DFT results

SevenNet-l3i5 (machine-learned potential) run on CdLa2SiO6 in R-3 (remark: without LO-TO splitting) finished: ω_max(Γ) = 696 cm⁻¹
PET-OMAD-S (machine-learned potential) run on MnP-type PdSi (remark: without LO-TO splitting) finished: ω_max(Γ) = 382 cm⁻¹